DFT results

Calculations on a neutral H interstitial defect in α-cristobalite silicon dioxide (supercell of 24 atoms, under silicon-rich conditions) with AM05 (remark: doubtful: it includes the strain energy of another functional's geometry) yield a formation energy of 2.30 eV.

With DFT-LDA, we obtain for a neutral Cu vacancy in AsCuSiZr [P4/nmm] (32-atom simulation cell, with respect to the elemental phases) (remark: doubtful: it includes the strain energy of another functional's geometry) a formation energy of 0.34 eV.

With DFT-LDA, we obtain for a neutral Zr self-interstitial in zirconium ditelluride [P3̄m1] (biaxially strained by -0.75% in the (0001) plane, supercell of 27 atoms, zirconium-rich) (remark: doubtful: it includes the strain energy of another functional's geometry) a formation energy of -0.99 eV.

Calculations on a neutral Si vacancy (site 7 of 8) in GeSi₄ [Cm] (supercell of 30 atoms, under silicon-rich conditions) with MACE-MPA-0 (machine-learned potential) yield a formation energy of 2.62 eV.

With DFT (PBEsol), we obtain for a neutral H interstitial defect in IrRu [P4/mmm] (supercell of 32 atoms, under iridium-rich conditions) a formation energy of 0.28 eV.

With DFT (PBEsol), we obtain for a neutral As vacancy (site 4 of 7) in Ga4Al3As7 [Cm] (28-atom cell, from the pure elements) (remark: doubtful: it includes the strain energy of another functional's geometry) a formation energy of 2.67 eV.

With MACE-MPA-0 (machine-learned potential), we obtain for a neutral H interstitial defect in calcite-type gallium borate [R3̄c] (40-atom simulation cell, with respect to the elemental phases) a formation energy of 0.36 eV.

Calculations on a neutral Co vacancy in Co₂In₉K [P6/mmm] (24-atom simulation cell, with respect to the elemental phases) with DFT (PBEsol) (remark: doubtful: it includes the strain energy of another functional's geometry) yield a formation energy of 0.57 eV.

Calculations on a neutral H vacancy (site 1 of 2) in wurtzite FH₄N (36-atom simulation cell, with respect to the elemental phases) with DFT (PBE) yield a formation energy of 3.17 eV.

Calculations on a neutral Ga vacancy (site 3 of 5) in As₇Ga₅In₂ [P1] (28-atom simulation cell, with respect to the elemental phases) with MACE-MPA-0 (machine-learned potential) yield a formation energy of 2.21 eV.

Calculations on a neutral Zn vacancy (site 1 of 2) in MgTe₂Zn [R3m] (32-atom simulation cell, with respect to the elemental phases) with DFT (r2SCAN) yield a formation energy of 2.89 eV.

With PET-OMat-S (machine-learned potential), we obtain for a neutral Ti self-interstitial in titanium(IV) sulfide [P3̄m1] (supercell of 27 atoms, under titanium-rich conditions) (remark: doubtful: it includes the strain energy of another functional's geometry) a formation energy of -2.73 eV.

Calculations on a neutral In antisite on the Ga site in AsGaInSb [P3m1] (36-atom simulation cell, with respect to the elemental phases) with PET-OMat-S (machine-learned potential) yield a formation energy of 0.19 eV.

With PBE+D3(BJ), we obtain for a neutral single vacancy in trigonal selenium (27-atom simulation cell, with respect to the elemental phases) (remark: doubtful: it includes the strain energy of another functional's geometry) a formation energy of 1.43 eV.

Calculations on a neutral Hg vacancy (site 2 of 4) in HgZnSSe [R3m] (48-atom cell, from the pure elements) with DFT (PBEsol) yield a formation energy of 1.41 eV.

With DFT (PBE), we obtain for a neutral N vacancy (next to 3 Al and 3 Sc) in Al₄GaN₈Sc₃ [R3̄m] (32-atom simulation cell, with respect to the elemental phases) a formation energy of 3.90 eV.

With DFT (PBEsol), we obtain for a neutral N vacancy (next to 4 In and 2 Sc) in InN₂Sc [P4/mmm] (32-atom simulation cell, with respect to the elemental phases) a formation energy of 1.77 eV.

Calculations on a neutral Ge vacancy (next to 2 Si and 2 Sn) in Ge₄Si₃Sn [I2₁2₁2₁] (32-atom simulation cell, with respect to the elemental phases) with DFT (r2SCAN) (remark: doubtful: it includes the strain energy of another functional's geometry) yield a formation energy of 2.43 eV.

With DFT (PBE), we obtain for a neutral H interstitial defect in NbW₂ [I4/mmm] (biaxially strained by -1.6% in the (001) plane, supercell of 27 atoms, niobium-rich) a formation energy of 0.22 eV.

With r2SCAN+rVV10, we obtain for a neutral Sn vacancy (next to 2 Si and 2 Sn) in GeSi₃Sn₂ [Imm2] (30-atom simulation cell, with respect to the elemental phases) (remark: doubtful: it includes the strain energy of another functional's geometry) a formation energy of 1.49 eV.

Calculations on a neutral N vacancy (next to 4 B) in AlB2N2P [Imm2] (30-atom cell, from the pure elements) with MACE-MPA-0 (machine-learned potential) yield a formation energy of 2.83 eV.

Calculations on a neutral As antisite on the Ga site (site 2 of 2) in AlAs₂Ga [R3m] (32-atom simulation cell, with respect to the elemental phases) with DFT-LDA (remark: doubtful: it includes the strain energy of another functional's geometry) yield a formation energy of 1.99 eV.

With DFT (PBE), we obtain for a neutral N antisite on the C site in C₂CrMo₃N₂ [P6̄m2] (32-atom simulation cell, with respect to the elemental phases) (remark: doubtful: it includes the strain energy of another functional's geometry) a formation energy of -0.89 eV.

With MACE-MPA-0+D3(BJ) (machine-learned potential), we obtain for a neutral N vacancy (next to 2 Al and 2 Ga) in Al₂Ga₃InN₆ [Cm] (36-atom simulation cell, with respect to the elemental phases) a formation energy of 4.33 eV.

With DFT (PBE), we obtain for a neutral Ga vacancy (site 2 of 3) in AlGa₅Ru₆ [Pmmm] (24-atom simulation cell, with respect to the elemental phases) a formation energy of 3.11 eV.

Calculations on a neutral Li interstitial in FeCr2O4 [Fd-3m] (28-atom cell, from the pure elements) with DFT (PBEsol) yield a formation energy of -0.18 eV.

Calculations on a neutral Te vacancy (4-fold site) in TlInTe5 [I-4] (28-atom cell, from the pure elements) with MACE-MPA-0 (machine-learned potential) yield a formation energy of 1.06 eV.

With DFT (PBE), we obtain for a neutral Zn self-interstitial in lithium zinc antimonide [Cmc2₁] (24-atom simulation cell, with respect to the elemental phases) (remark: doubtful: it includes the strain energy of another functional's geometry) a formation energy of 2.14 eV.

With DFT (PBE), we obtain for a neutral Zn vacancy in B3 zinc(II) oxide (supercell of 32 atoms, under oxygen-rich conditions) a formation energy of 2.51 eV.

Calculations on a neutral W vacancy (site 1 of 3) in MoTe₈W₃ [Pm] (24-atom simulation cell, with respect to the elemental phases) with PET-MAD-S 1.6 (machine-learned potential) (remark: doubtful: it includes the strain energy of another functional's geometry) yield a formation energy of 1.54 eV.

Calculations on a neutral Si self-interstitial in Ag₂Si₂Sr [I4/mmm] (25-atom simulation cell, with respect to the elemental phases) with DFT (PBEsol) yield a formation energy of 2.70 eV.

Calculations on a neutral C interstitial in Nb3CN2 [Amm2] (30-atom cell, from the pure elements) with DFT (r2SCAN) yield a formation energy of 2.86 eV.